{"compound": "(01-12) facet of InF3", "system": "ligand transfer F* + AlCl2(CH3) → Cl* + AlFCl(CH3), which hands Cl to a top In atom (originally bonded to 6 F), 1.17 nm² surface cell", "method": "ωB97M-V//r²SCAN+rVV10", "remark": "r2SCAN+rVV10 missed its lab check on barriers; no saddle was found; the barrier from the intact adsorbed state is unknown; the path is probably at a poor site", "effective barrier including desorption, defined as the largest rise from any state to a later state [eV]": 1.43}
{"compound": "outward diffusion of O at the Si-terminated C49-TiSi2(021) surface", "system": "axes a < c < b, the most weakly bound atom of an adsorbed layer of 4.9 O atoms/nm² (4 per cell), with the others left on the surface, from its most stable site 2.37 to 4.73 Å deep to that up to 2.37 Å deep", "method": "RPBE on rescaled rev-vdW-DF2 geometries", "remark": "not checked against measurements; the real surface would probably be partly covered by its own adatoms", "overall classical barrier height (ZPE excluded) [eV]": 0.57}
{"compound": "β-Si3N4(0001) with a mixed termination of 6.0 NH2 nm⁻² and 6.0 NH nm⁻²", "system": "etch step (*N)2(*NH)Sn(NH2) + HF(g) + H2O(g) → (*N)2(*NH)SnF + H2O(g) + NH3(g) (HF replacing NH2, with H2O as the proton's relay; Sn in place of the reacting Si atom), 1.50 nm² surface cell", "method": "HSE06-D3(BJ)//r²SCAN+rVV10 with a CCSD(T) cluster correction", "remark": "r2SCAN+rVV10 missed its lab check on barriers", "overall reaction barrier, taken as the greatest climb from any state to a later one on the energy profile including desorption [eV]": 0.88}
{"compound": "outward N diffusion at Al3Ti(110) (Al-terminated)", "system": "4 N adatoms per cell (5.7 nm⁻²), the most weakly bound one resurfacing from its preferred site at most 2.15 Å deep to its preferred surface site while the rest remain adsorbed", "method": "rev-vdW-DF2", "remark": "not checked against measurements", "overall classical barrier height (ZPE excluded) [eV]": 0.29, "ΔE_ZPE (transition state minus initial state) [eV]": -0.02, "frequency prefactor evaluated at 300 °C [s⁻¹]": 6.6e+12}
{"compound": "hydroxylated monoclinic HfO2(-111), with 2.3 terminal OH, 2.3 bridging OH and 2.3 H2O per nm²", "system": "reaction O-H* + ZrCp(NMe2)3 → O-Zr(C5H5)(NMe2)2* + HNMe2 (first ligand exchange), 1.31 nm² cell", "method": "r²SCAN+rVV10", "remark": "this method missed its lab check on barriers; includes a rearrangement after desorption", "energetic span of the reaction path, desorption included (largest rise from any state to a later one) [eV]": 0.20}
{"compound": "α-AlF3(11-20)", "system": "ligand transfer F* + SiCl4 → Cl* + SiFCl3, which hands Cl to a top Al atom (originally bonded to 5 F), 1.39 nm² surface cell", "method": "rev-vdW-DF2//r²SCAN+rVV10", "remark": "r2SCAN+rVV10 missed its lab check on barriers; a more strongly bound state lies off this path", "effective barrier including desorption, defined as the largest rise from any state to a later state [eV]": 0.39}
{"compound": "CuCl(110)", "system": "ligand transfer Cl* + HI → I* + HCl, which hands I to a top Cu atom (originally bonded to 3 Cl), 1.60 nm² cell", "method": "rev-vdW-DF2//r²SCAN+rVV10", "remark": "r2SCAN+rVV10 missed its lab check on barriers; a lower path may exist; includes a rearrangement after desorption; the whole slab distorted, so it may not be the real surface", "effective barrier including desorption, defined as the largest rise from any state to a later state [eV]": 0.22}
{"compound": "hydroxylated wurtzite ZnO(0001), with 5.6 bridging OH per nm²", "system": "reaction OH* + HCOOH → O2CH* + H2O (surface group's replacement), 1.08 nm² cell", "method": "RPBE//r²SCAN+rVV10", "remark": "not checked against measurements; no saddle was found; the polar slab has an unscreened field; the product isn't quite the equation's", "energetic span of the reaction path, desorption included (largest rise from any state to a later one) [eV]": 0.64}
{"compound": "sixfold-coordinated site on GaF3(01-12)", "system": "ligand transfer F* + TiCl4 → Cl* + TiFCl3, which hands Cl to a top Ga atom (originally bonded to 6 F), 2.01 nm² surface cell", "method": "rev-vdW-DF2//r²SCAN+rVV10", "remark": "r2SCAN+rVV10 missed its lab check on barriers; a higher saddle may lie on the way; a more strongly bound state lies off this path; the saddle covers only part of the step; the saddle may be that of another motion", "effective barrier including desorption, defined as the largest rise from any state to a later state [eV]": 0.95}
{"compound": "(0001) surface of α-Al2O3, hydroxylated with 15.3 bridging OH per nm²", "system": "reaction O-H* + O-Al(OH)2* → (O)2Al(OH)* + H2O (condensation; following O-H* + AlMe3 → O-AlMe2* + CH4 and then O-AlMe2* + H2O → O-AlMe(OH)* + CH4 and then O-AlMe(OH)* + H2O → O-Al(OH)2* + CH4; the grafted Al is bonded to one O and one OH of the surface), 1.37 nm² supercell", "method": "HSE06-D3(BJ)//r²SCAN+rVV10", "remark": "not checked against measurements; the path ends above the lowest product, and the step's own rise may be far lower", "overall barrier for reaction and desorption, taken as the largest uphill energy difference from any earlier to any later state [eV]": 0.92}
{"compound": "inward hopping of H at the Si termination of ZrSi2(021)", "system": "axes c < a < b, the most weakly bound atom of an adsorbed layer of 9.8 H atoms/nm² (6 per cell), with the others left on the surface, from its most stable site up to 2.58 Å deep to that 2.58 to 5.16 Å deep", "method": "BEEF-vdW on rescaled rev-vdW-DF2 geometries", "remark": "not checked against measurements", "overall classical barrier height (ZPE excluded) [eV]": 0.35}
{"compound": "H/Ge(111)", "system": "reaction CH3(g) + H* → CH4(g) (abstraction by a radical) at a surface Ge atom, 1.25 nm² surface cell", "method": "HSE06-D3(BJ)//r²SCAN+rVV10 with a ωB97M-V cluster correction", "remark": "r2SCAN+rVV10 missed its lab check on barriers; its electronic state is in doubt; no saddle was found", "energetic span of the reaction path, desorption included (largest rise from any state to a later one) [eV]": 0.11}